Calculated properties

Crystal  Case  Functional  Remark  Result
8-formula-unit BaTiO3 perovskite supercell with 2 Sr substituted for Ba and 2 Zr for Ti  unstressed Cm phase, single quasi-random configuration, pseudocubic frame with a ≤ b ≤ c  LDA  the same calculation in PBEsol on the r2SCAN+rVV10 structure missed its lab check; its symmetry isn't settled  high-frequency dielectric constant along a 5.69; optical dielectric constant along the b axis 5.69; cc component of the high-frequency dielectric tensor ε∞ 5.39
(001)-oriented polar orthorhombic HfO2 (space group Pca2_1) between short-circuited titanium-terminated TiN(111) electrodes  8 cation planes thick, rock-salt TiN strained to fit the film, abrupt single-domain model, polarization counted from cubic fluorite, with 1/2 F added for each outermost cation at its top interface, polarized away from the top interface  spin-polarized r²SCAN+rVV10 on geometries relaxed without spin  not checked against measurements; includes any change in the interface's reconstruction  energy change from the stoichiometric interface (relative to F2 at 0 K, uncorrected) -4.82 eV per F added
w-AlN with 25% of the cation sites occupied by Mg and 25% by Hf (dopants in fully substituted c-axis columns)  fully relaxed Al24Mg12Hf12N48 supercell  GGA-PBEsol  -  ε⊥(0) relative to c at fixed strain 9.59; ε33^S (static) 17.69
Ir(MeCp)(cod) adsorbed on Ir(111) precovered with 7.4 O per nm²  1.61 nm² cell, cod: 1,5-cyclooctadiene  rev-vdW-DF2  this method missed its lab check on clean surfaces; includes a transfer of charge that depends on the cell, and is probably overstated  surface binding energy of the adsorbate, Eb (negative if bound) -1.27 eV